With HSE06 with r²SCAN's spin-orbit shift, we obtain for WSSe on HfSeS a calculated band gap of the bottom layer of 1.41 eV and a calculated band gap of the top layer of 1.90 eV.
Calculations on the trigonal MgBr2(0001)/trigonal La2O3(0001) interface with r²SCAN+rVV10 yield a work of separation per unit area of 0.324 J/m^2, a shortest interatomic distance across the interface of 3.45 Å and an interface dipole (ID) of -0.478 eV.
With r²SCAN, we obtain for a-ZrO2 with a Hf metal gate (remark: a learned potential made the glass; this method failed a lab check: effective work function on HfO₂) an EWF of 3.73 eV.
Calculations on the cubic LiCl(100)/chalcopyrite CaGeN2(001) heterointerface, coincidence cell 2 with r²SCAN+rVV10 with HSE06 band edges yield a valence band discontinuity ΔE_v (positive if higher in the film) of -2.33 eV and a conduction band discontinuity ΔE_c (positive if higher in the film) of 1.55 eV.
Calculations on cubic Tl3W4O12 [#229] with r²SCAN yield an ε_misfit for the best simple lattice match to SrTiO3(111) without symmetry breaking of 0.8 %.
Calculations on the cubic CaSe(100)/cubic CdS(100) interface with r²SCAN+rVV10 yield a work of separation per unit area of 0.852 J/m^2, a shortest interatomic distance across the interface of 2.89 Å and an interface dipole (ID) of -0.909 eV.
With r²SCAN+rVV10, we obtain for the rutile RuO2(100)/bcc Ta(110) interface, coincidence cell 3 a work of separation per unit area of 5.74 J/m^2, a shortest interatomic distance across the interface of 1.97 Å and a ΔΦ (film relative to the substrate) of 0.841 eV.
With r²SCAN+rVV10 with HSE06 band edges, we obtain for I41/amd HfSiO4(101) on P63/mmc BN(0001) a valence band discontinuity ΔE_v (positive if higher in the film) of 0.0629 eV and a conduction band discontinuity ΔE_c (positive if higher in the film) of 1.84 eV.
Calculations on the trigonal AlPO4(0001)/rhombohedral Y6WO12(10-11) heterointerface with r²SCAN+rVV10 with HSE06 band edges yield a valence band discontinuity ΔE_v (positive if higher in the film) of -1.67 eV and a conduction band discontinuity ΔE_c (positive if higher in the film) of 1.75 eV.
With r²SCAN with HSE06 band edges, we obtain for AlBe on amorphous ZrO2 (remark: a learned potential made the glass; doubtful) a Φ_Bp of 4.27 eV.
Calculations on the cubic NaCl(100)/mullite-type Bi2Al4O9(001) interface with r²SCAN+rVV10 yield a work of separation per unit area of 0.372 J/m^2, a shortest interatomic distance across the interface of 2.38 Å and an interface dipole (ID) of 0.168 eV.
With r²SCAN+rVV10, we obtain for Fm-3m KCl(110) on R-3m RbLaSe2(10-14) a work of separation per unit area of 0.365 J/m^2, a shortest interatomic distance across the interface of 3.00 Å and an interface dipole (ID) of -0.247 eV.
With r²SCAN+rVV10, we obtain for Rh(001) on NbN(110) (rock salt structure) an interface separation energy of 4.47 J/m^2, a work of adhesion (lesser of the work of separation and twice the metal surface energy) of 4.47 J/m^2, a contact angle of 63.0 degrees and an interface spacing of 1.91 Å.
Calculations on the tetragonal Ba3In2O6(001)/cubic CdS(100) heterointerface with r²SCAN+rVV10 with HSE06 band edges yield a valence band discontinuity ΔE_v (positive if higher in the film) of -0.207 eV and a conduction band discontinuity ΔE_c (positive if higher in the film) of -0.202 eV.
With r²SCAN, we obtain for tetragonal Mn3Fe3Co2Ni4 [#123] a bulk modulus K of 171 GPa.
With r²SCAN+rVV10, we obtain for the cubic ZnS(110)/rhombohedral Bi2GeTe4(0001) interface a work of separation per unit area of 0.261 J/m^2, a shortest interatomic distance across the interface of 3.26 Å and an interface dipole (ID) of 0.294 eV.